{"compound": "substrate-free 1L h-BN with one adsorbed Br atom", "method": "HSE06 hybrid DFT", "remark": "lacks dispersion, which matters here; such sites, shapes and spins missed their lab check", "shortest Br–B bond length, charge state -1 [angstrom]": 3.04, "Bader net charge on bromine in charge state -1 [e]": -0.89}